Q: What does r²SCAN+rVV10 with HSE06 band edges give for ML MoS2 supported on Mo(100) (remark: the sheet didn't stay whole; this method failed a lab check: a barrier's change between two contacts, against spectra)?
A: The n-SBH is 0.729 eV and the p-SBH is 1.349 eV.

Q: What does r²SCAN+rVV10 give for P-4m2 CdZnTe2(100) [zincblende (110)] on a Pmc21 ScAlN2(100) [wurtzite (11-20)] substrate?
A: The work of separation is 0.79 J m-2, the shortest nearest-neighbor distance across the interface is 1.91 Å and the potential step due to the interface dipole is 2.00 eV.

Task: estimate the HSE06 with r²SCAN's spin-orbit shift result for the In2Se3-tet/GeSe vdW heterojunction.
Answer: calculated band gap E_g of GeSe 1.819 eV and calculated band gap E_g of In2Se3-tet 1.504 eV

Q: What does r²SCAN+rVV10 with HSE06 band edges give for the F-43m SiC(110)/F-43m GaN(110) heterojunction?
A: The band offset VBM(SiC) − VBM(GaN) is 0.63 eV.
Experiment gives the interface of SiC with GaN a valence band offset of 1.02 eV (in size, on 6H-SiC, type-II).

Task: estimate the a dielectric-dependent hybrid + SOC result for the interface of Bi0.5Y0.5ScO3 with CaSnO3, coherently strained to (001)-oriented CaSnO3.
Answer: band offset VBM(Y0.5Bi0.5ScO3) − VBM(CaSnO3) 1.793 eV, calculated band gap E_g of Bi0.5Y0.5ScO3 4.193 eV and calculated band gap E_g of CaSnO3 4.986 eV

Task: estimate the r²SCAN+rVV10 result for Pm-3m TiIr3(100) on Fm-3m SnF3(100).
Answer: shortest nearest-neighbor distance across the interface 1.96 Å and potential step due to the interface dipole -0.70 eV

Q: What does DFT-r2SCAN give for a largely disordered SrZr/a-Al2O3 gate stack (remark: a learned potential made the glass)?
A: The work function of the separated electrode is 2.635 eV and the unrelaxed interfacial separation energy per unit area is 3.328 J m-2.

Task: estimate the r²SCAN+rVV10 result for P63/mmc Hf(10-11) on F-43m GaAs(110).
Answer: shortest nearest-neighbor distance across the interface 2.64 Å and potential step due to the interface dipole -0.23 eV